DFT results

compound	symmetry	method	volume [Å³/atom]
rhombohedral CuO2Tl	R-3m, No. 166	DFT (LDA)	14.9